Calculated properties

Formula & Symmetry & Theory & Calculated E$_{gap}$ [eV] \\
\hline
MgCd$_{2}$Se$_{3}$ & P$\bar{3}$m1, trigonal & MS2 & 0.52 \\